We ran r2SCAN meta-GGA on Cu2NiS4 in Imma and found that its EFG Vzz (Ni) is -2.31 ×10²¹ V/m², its EFG asymmetry parameter η at the Ni site is 0.29, its Ni NQCC (absolute value) is 9.05 MHz and its highest nuclear quadrupole resonance frequency of nickel is 4.59 MHz.